Computed values

Crystal	Symmetry	Method	Magnetic moment [μB/atom]
BeCdS₂	No. 33	r2SCANh	0.00
Li4Nb3TeO12	P1	DFT-r2SCAN	0.00
Ba2ScO4	I4/mmm	DFT-r2SCAN	0.14
CdZn3O4	P-43m	DFT-r2SCAN	0.00